α-cristobalite SiO₂(101) slab with 4.9 single Si–OH groups per square nanometer of surface, reaction O-Ta(NMe2)4* + N2H4 → O-Ta(NMe2)3(NHNH2)* + HNMe2 (co-reactant's ligand exchange; following O-H* + Ta(NMe2)5 → O-Ta(NMe2)4* + HNMe2; the grafted Ta is bonded to one O of the surface), 1.63 nm² supercell; RPBE//r2SCAN+rVV10 (remark: r2SCAN+rVV10 missed its lab check on barriers; a barrierless path may exist; a higher saddle may lie on the way; the saddle covers only a later part of the step); forward activation energy E_a (from the initial state) 0.01 eV; TS energy relative to isolated reactants -0.21 eV; overall kinetic barrier (largest E_later − E_earlier over all pairs of states, counting desorption) 0.09 eV
fluorinated bixbyite In2O3(111), with 10.1 F per nm², etch step *InF3 + HF(g) → *InF3-F + H (on 1 O) (HF splitting its H-F bond), at a site with one In that starts bonded to O at 2.09, O at 2.17, O at 2.29, F at 2.11, F at 2.16 and F at 2.24 Å, 1.78 nm² cell; RPBE//r2SCAN+rVV10 (remark: not checked against measurements; a barrierless path may exist; a higher saddle may lie on the way; a lower path may exist; a surface atom is also pulled from its site; the surface has many forms, and lower ones may exist); activation barrier relative to the adsorbed reactants 0.94 eV; TS energy relative to isolated reactants 0.55 eV; activation energy of the reverse reaction 0.52 eV